Simulation summary

[r²SCAN] In3AlP2As2 in Pmm2, Si_P defect (next to 4 In), 1 in every 8 substituted: lattice parameter along the a axis = 4.153 Å, lattice parameter b = 8.369 Å, lattice constant c = 5.908 Å, average nearest-neighbor distance at the 4-coordinate dopant site = 2.552 Å, ΔV/V (per-atom volumes) = 0.472 %
[PBE+U] Zn2GaAl3O8 in R-3m, neutral V_Zn defect, simulation box of 28 atoms: net spin magnetic moment per cell = 2 μ_B, largest atomic spin magnetic moment = 0.403 μ_B
[RPBE] rock salt CsF: calculated minimum direct energy gap = 5.986 eV
[PBE] Hf2TaC3 in I4/mmm, neutral V_Ta defect, 30-atom cell, μ_i = μ_i(pure element): defect formation enthalpy ΔH_f = 6.45 eV
[LDA] Pt2Ge in P31m: electronic DOS in a window of about ±0.4 eV centered on the Fermi energy = 0.225 states/eV per atom
[vdW-DF-cx] zinc blende SiGe: highest zone-center phonon frequency of the computed cell = 405.1 cm^-1
[PBEsol] ScIn3, thin (111)-oriented layer, roughly 13 Å in thickness, outermost In sites occupied by Mg: avg. NN distance r_NN = 3.057 Å, z_max − z_min of the atomic positions = 10.45 Å, nearest-neighbor distance between a substituted site and the rest of the film = 3.163 Å
[PBEsol] Ga5P4As in R3m, (11-20) surface, 3.9 Å film: surface energy σ = 0.66 J m⁻²